Simulation summary

compound; symmetry; functional; result
NbPd₄Pt₄; No. 139; DFT (r2SCAN); "L* value 84; redness (a*) 0.00; b* -2; CIE 1976 a,b chroma 2"
BaGa2Al2; P4/nmm; DFT (r2SCAN); "imaginary part of the dielectric constant due to interband transitions at 0.5 eV 37; imaginary part of the dielectric constant due to interband transitions at 0.75 eV 28; imaginary part of the dielectric constant due to interband transitions at 1 eV 23; imaginary part of the dielectric constant due to interband transitions at 1.25 eV 19; imaginary part of the dielectric constant due to interband transitions at 1.5 eV 22; imaginary part of the dielectric constant due to interband transitions at 2 eV 28"
RbTlGeO₃; No. 2; hybrid DFT (HSE06); calculated electronic band gap 3.8 eV
BaMg₂AgGa; No. 107; DFT (r2SCAN); "Ga NQCC (absolute value) 18.1 MHz; highest-frequency Ga NQR line 9.05 MHz"
CaYNi4Sn2; P-6m2; DFT (r2SCAN); "electric field gradient (EFG) Vzz at tin nuclei 19.7 ×10²¹ V/m²; tin electric field gradient (EFG) asymmetry parameter 0.00"
La₃Au₄Si₄; No. 71; DFT (r2SCAN); total DOS at the Fermi energy calculated with SOC 0.36 per eV per atom
C₂₆H₂₀N₂O₂S₄; No. 2; r2SCAN+rVV10; electron effective mass m* 10.00 mₑ
Y₅Ge₂Bi₂; No. 64; r2SCAN+rVV10; "imaginary part of the dielectric constant due to interband transitions at 0.5 eV 27; imaginary part of the dielectric constant due to interband transitions at 0.75 eV 18; imaginary part of the dielectric constant due to interband transitions at 1 eV 19; imaginary part of the dielectric constant due to interband transitions at 1.25 eV 14; imaginary part of the dielectric constant due to interband transitions at 1.5 eV 15; imaginary part of the dielectric constant due to interband transitions at 2 eV 15"